Simulation summary

Task: estimate the r2SCAN+rVV10 result for S2Sb2SnTe2 (R3m).
Answer: lattice parameter a 4.139 Å, c-axis length 40.04 Å, crystallographic density D_x 5.715 g/cm³ and average nearest-neighbor distance 2.875 Å

Task: estimate the r2SCAN result for Mg5SeTe4 (I-4m2) (remark: without LO-TO splitting).
Answer: highest Γ-point phonon frequency 294 1/cm